Compound  Symmetry  Theory  Remark  Formation energy referenced to the C2/m phases of Ta₂PdS₆ and Nb₂PdS₆ [meV per atom]
TaNbPdS₆  Cm  optB88-vdW  doubtful: it includes the strain energy of another functional's geometry  0.009